First-principles data

Crystal  System  Theory  Remark  Result
wurtzite GaN with Sc on 8.33% of the cation sites  (0001) film at 0% biaxial strain, one quasi-random Ga44Sc4N48 cell, lowest unconstrained path found for polarization reversal in 48 formula units  r2SCAN  not checked against measurements  activation barrier for ferroelectric switching 103.5 meV per formula unit
polar orthorhombic (Pca21) Hf0.5Zr0.5O2 with Gd on 6.25% of the cation sites and compensating vacancies on 1.56% of the O sites  (111) film at -1% biaxial strain, one quasi-random Hf15Zr15Gd2O63 cell, uniform polarization reversal with oxygen crossing the cation planes, through Pbcm  PBEsol  not checked against measurements  activation barrier for ferroelectric switching 139.8 meV per formula unit; energy of the switched state relative to the initial state, with the dopant sites unchanged 6.7 meV per formula unit; P$_{sp}$ (half the switching charge along c) 65.3 μC/cm²
polar orthorhombic (Pca2_1) ZrO$_2$, Ge on 3.12% of cation sites, uncompensated O vacancies on 1.56% of O sites  0 GPa, one Zr$_{31}$GeO$_{63}$ quasirandom supercell, spatially uniform +P to −P switching, tetragonal pathway  PBEsol  not checked against measurements  activation barrier for ferroelectric switching 34.6 meV per formula unit; energy of the switched state relative to the initial state, with the dopant sites unchanged 24.8 meV per formula unit; P$_{sp}$ (half the switching charge along c) 48.6 μC/cm²
polar orthorhombic (Pca2_1) Hf$_{0.5}$Zr$_{0.5}$O$_2$, Si on 3.12% of cation sites, uncompensated O vacancies on 1.56% of O sites  0 GPa, one Zr$_{16}$Hf$_{15}$SiO$_{63}$ quasirandom supercell, spatially uniform +P to −P switching, tetragonal pathway  HSE06 on r²SCAN+rVV10 geometries  not checked against measurements  activation barrier for ferroelectric switching 34.2 meV per formula unit
strontium-doped HfO$_2$ in the polar Pca2_1 phase, Sr on 3.12% of cation sites with compensating V_O on 1.56% of O sites  (001)-oriented film at +1% epitaxial strain, biaxial, one Hf$_{31}$SrO$_{63}$ special quasirandom structure, uniform switching through the Pbcm phase, oxygen ions passing through the cation planes  r2SCAN  not checked against measurements  activation barrier for ferroelectric switching 178.7 meV per formula unit; energy of the switched state relative to the initial state, with the dopant sites unchanged -0.1 meV per formula unit; P$_{sp}$ (half the switching charge along c) 68.6 μC/cm²
w-AlN:Y with Y at 16.7% of cation sites  (0001) epitaxial film, biaxial strain of +1%, alloy modelled by one Al$_{40}$Y$_8$N$_{48}$ SQS, spatially uniform P reversal passing through hexagonal BN-like layers  HSE06 on r²SCAN+rVV10 geometries  not checked against measurements  activation barrier for ferroelectric switching 328.8 meV per formula unit
polar orthorhombic (Pca21) Hf$_{0.5}$Zr$_{0.5}$O$_2$ with V on 6.25% of the cation sites and N on 3.12% of the anion sites  σ = 0, Hf$_{15}$Zr$_{15}$V$_2$O$_{62}$N$_2$ SQS (one configuration), lowest path found for P reversal of 32 f.u., no constraint on the path  r2SCAN  not checked against measurements  activation barrier for ferroelectric switching 45.3 meV per formula unit
HfO$_2$ in the polar orthorhombic Pca2₁ phase with Sr on 6.25% of the cation sublattice, layered by filling adjacent cation planes ⊥ b in turn, and charge-compensating vacancies on 3.12% of O sites  zero stress, Hf$_{30}$Sr$_2$O$_{62}$ supercell, homogeneous switching with the polar and spacer layers exchanging roles  HSE06 on r²SCAN+rVV10 geometries  not checked against measurements  activation barrier for ferroelectric switching 89.8 meV per formula unit